Simulation summary

Formula & Symmetry & Case & experimental value & Method & Remark & Result \\
\hline
AgLiTl2IBrCl2 & Pmm2 & - & - & HSE06 hybrid DFT & - & calculated band gap 2.8 eV \\
CuScMg2 & P4mm & V_Cu^{×}, 32-atom host supercell, chemical potentials taken from the elemental phases & - & OFR2 & doubtful: it includes the strain energy of another functional's geometry & defect formation energy 1.1 eV \\
RuMnCrSb & F-43m & - & - & HSE06 hybrid DFT & - & density of states within about 0.4 eV of the Fermi level 0.242 states/eV per atom; spin polarisation near the Fermi level 85.03 %; largest spin moment on one atom 4.295 μB \\
Pt3Pd2Te & C2/m & - & - & GGA-PBEsol & - & mean distance from Pd to its 12 nearest neighbours 2.872 Å; mean distance from Pt to its 12 nearest neighbours 2.874 Å \\
BiMnO4 & I41/amd & - & - & r2SCAN+rVV10 & - & largest spin moment on one atom 1.609 μB \\
β-dimagnesium silicide & - & (3 1 1) surface plane, 22.9 Å thick film & bulk Mg2Si (Fm-3m): smallest direct gap = 2.17 eV & rSCAN & - & calculated smallest direct gap 0.191 eV \\
MnCa2I6 & P-31m & freestanding sheet, 2L & - & HSEsol & - & net moment 0.6 μB per atom \\
CuBC4N4 (copper(I) tetracyanoborate) & P-43m & Bi_C, 1/16 substitution & - & GGA-PBEsol & - & mean distance from the doped site to its nearest neighbour 1.916 Å; change in volume per atom 5.521 % \\
Mg4Y3Cu2 & - & (001) film, about 8 Å thick (on the ordered crystal's own axes), with Lu for the outermost Y & - & GGA-PBEsol & - & work function 3.3 eV \\
ordered Cd0.5Hg0.5S & I-42d & (1 1 0) surface plane, 4.1 Å thick film & - & HSE06 hybrid DFT & - & surface energy 0.2 J/m² \\
CoMo3 & Pm-3n & - & - & BLYP & doubtful: it includes the strain energy of another functional's geometry & energy of formation 0.1 eV per atom \\
WTa3SeTe7 & Cm & - & - & rev-vdW-DF2 & doubtful: the cell's symmetry or starting geometry may have kept it from a lower structure & density of states within about 0.4 eV of the Fermi level 0.603 states/eV per atom \\
Au5Ta & Amm2 & (0 1 0) surface plane, 7.0 Å thick film & - & HSE06 hybrid DFT & doubtful: it includes the strain energy of another functional's geometry & surface energy 1.2 J/m² \\
Mo3CsS3 & P63/m & - & - & HSE06 hybrid DFT & doubtful: the run may have ended in a false, metastable or unconverged electronic or spin state & calculated band gap 0.3 eV \\
ordered SnS1.5Te0.5 & P3m1 & Br_S (site 3 of 6), 1/18 substitution & - & mBEEF & - & density of states within about 0.4 eV of the Fermi level 0.296 states/eV per atom \\
InAg5Au4 & C2/m & (1 0 0) surface plane, 14.5 Å thick film & - & HSE06 hybrid DFT & - & density of states within about 0.2 eV of the Fermi level 0.255 states/eV per atom \\